Simulation summary

Formula & Symmetry & System & Functional & Remark & Result \\
\hline
Ru & P6$_3$/mmc & brittle cleavage parallel to the (10$\bar{1}$1) crystallographic plane, bulk interplanar distance at the cut d = 1.71 Å & r2SCAN meta-GGA & - & unrelaxed E$_{sep}$ (opening δ = 1.05 Å) 3.867 J/m^2; unrelaxed E$_{sep}$ (opening δ = 1.4 Å) 4.857 J/m^2; unrelaxed E$_{sep}$ (opening δ = 1.9 Å) 5.714 J/m^2; unrelaxed E$_{sep}$ (opening δ = 2.6 Å) 6.265 J/m^2; unrelaxed E$_{sep}$ (opening δ = 3.6 Å) 6.510 J/m^2; ideal work of separation (rigid, fully separated) 6.578 J/m^2 \\
Rh & Fm$\bar{3}$m & brittle cleavage parallel to the (110) crystallographic plane, bulk interplanar distance at the cut d = 1.34 Å & r2SCAN meta-GGA & r2SCAN probably overstates the clean faces' magnetism & unrelaxed E$_{sep}$ (opening δ = 1.05 Å) 2.883 J/m^2; unrelaxed E$_{sep}$ (opening δ = 1.4 Å) 3.696 J/m^2; unrelaxed E$_{sep}$ (opening δ = 1.9 Å) 4.490 J/m^2; unrelaxed E$_{sep}$ (opening δ = 2.6 Å) 5.062 J/m^2; unrelaxed E$_{sep}$ (opening δ = 3.6 Å) 5.364 J/m^2; ideal work of separation (rigid, fully separated) 5.459 J/m^2 \\
Al & Fm$\bar{3}$m & brittle cleavage on a (111) plane containing an interstitial hydrogen layer, Γ_H = 7.26 nm⁻² (1 per 2 primitive 2D cells), cell charge q = 0, cleaved between atomic planes spaced by 2.30 Å & r2SCAN meta-GGA & - & unrelaxed E$_{sep}$ (opening δ = 0.25 Å) 0.110 J/m^2; unrelaxed E$_{sep}$ (opening δ = 0.4 Å) 0.236 J/m^2; unrelaxed E$_{sep}$ (opening δ = 0.45 Å) 0.279 J/m^2; unrelaxed E$_{sep}$ (opening δ = 0.65 Å) 0.441 J/m^2; unrelaxed E$_{sep}$ (opening δ = 0.9 Å) 0.607 J/m^2; unrelaxed E$_{sep}$ (opening δ = 1.4 Å) 0.852 J/m^2 \\
Si & Fd-3m & cleavage on the (211) plane, a cut that shares one atomic plane's atoms between the two sides & r2SCAN meta-GGA & this cut was chosen for its relaxed work, and a flat one may break fewer bonds & unrelaxed E$_{sep}$ (opening δ = 1.05 Å) 2.189 J/m^2; unrelaxed E$_{sep}$ (opening δ = 1.4 Å) 2.924 J/m^2; unrelaxed E$_{sep}$ (opening δ = 1.9 Å) 3.507 J/m^2; unrelaxed E$_{sep}$ (opening δ = 2.6 Å) 3.914 J/m^2; unrelaxed E$_{sep}$ (opening δ = 3.6 Å) 4.175 J/m^2; ideal work of separation (rigid, fully separated) 4.211 J/m^2 \\